DFT results

W diffusion along the Σ5 (210)[001] symmetric tilt grain boundary in fcc Rh by RPBE (remark: the same calculation in r2SCAN missed its lab check) => Em(W_Rh–V_Rh) along [001] 1.35 eV, Em(W_Rh–V_Rh) along [1-20] 1.56 eV, Em^[001] (W interstitial/interstitialcy) 0.97 eV, Em^[1-20] (W interstitial/interstitialcy) 1.35 eV